Simulation summary

Sc4NiIr3 (I4/mmm) by r²SCAN -> shortest Sc–Ir distance 2.76 angstrom, shortest Sc–Ni distance 2.76 angstrom
Fe5NiPt6 (Cmmm) by r²SCAN -> formation enthalpy -0.33 eV atom⁻¹
olivine-type MgAl2S4 by r²SCAN -> bulk modulus divided by modulus of rigidity 1.85, speed of sound (longitudinal) 6.94 km/s, speed of sound (transverse waves) 3.89 km/s, average sound speed v_avg 4.33 km/s, Debye temperature 481 K, minimum lattice contribution to the thermal conductivity 1.1 W m⁻¹ K⁻¹
CsNaMoBr6 (No. 149) by r2SCAN+U+rVV10 -> on-site magnetic moment m_Mo 1.62 μ_B